Computed values

formula  system  theory  remark  ground-state partial charge on Ir from Bader analysis [e]  atoms-in-molecules (AIM) charge on Ir with the core vacancy present and its charge counted [e]
(111) surface of iridium with 25% of its fcc hollows occupied by oxygen in a 2×2 superstructure  surface Ir atom (bonded to 9 Ir, and to O of the adsorbate; 1.2 Å below the adsorbate-free surface's top heavy atom) beside reacted H2O2 (split into 2 × OH (on Ir)), coverage = 0.98/nm2  r²SCAN on r²SCAN+rVV10 geometries  other products may be lower  0.23  0.05